Task: estimate the r2SCAN+rVV10 result for a surface Hf atom (bonded to 6 O, and to N of the adsorbate; 1.5 Å below the adsorbate-free surface's top heavy atom) beside the adsorbed product of the step O-H* + O-Zr(NMe2)3* → (O)2Zr(NMe2)2* + HNMe2 (earlier: Zr(NMe2)4 binds at O-H and loses NMe2 as HNMe2) on hydroxylated monoclinic HfO2(-111) surface (2.3 terminal OH/nm², 2.3 bridging OH/nm²) (coverage 0.76 × 10¹⁴ cm⁻²) (remark: the product may have lower forms).
Answer: minimum bond distance r_min(Hf–O) 2.09 Å, length of the longest hafnium–oxygen bond 2.21 Å and Hf–N(ads) bond length 2.31 Å